- α-quartz SiO<sub>2</sub>(0001) surface with 9.7 geminal OH groups per nm², etch step (*O)SiF3 + Cl2(g) → *OCl + SiClF3(g) (Cl2 breaking the last Si-O back bond; once the site has reacted with 1 HF), 1.44 nm² cell: r2SCAN+rVV10 highest occupied level of the slab (before the step, relative to vacuum) -8.18 eV, lowest unoccupied level of the slab (before the step, relative to vacuum) -1.92 eV, change in the cell's outward dipole (at the transition state, from the surface before the step) 0.03 e Å
- H-terminated Si(110) (one H per surface Si atom), etch step (*Si)SiF3 + HF(g) + H2O(g) → *SiH + H2O(g) + SiF4(g) (HF breaking the last Si-Si back bond, with H2O as the proton's relay; once the site has reacted with 2 HF), 1.25 nm² cell: r2SCAN+rVV10 (remark: its k-points omit Γ, so the gap may be too wide; may include the relief of strain in an etched pit) highest occupied level of the slab (after the step, with any gaseous product gone, relative to vacuum) -5.35 eV, lowest unoccupied level of the slab (after the step, with any gaseous product gone, relative to vacuum) -3.23 eV